{"compound": "Al2Ga3AsP3Sb", "space_group": "C2", "method": "HSE06 hybrid DFT", "calculated E_gap [eV]": 1.55}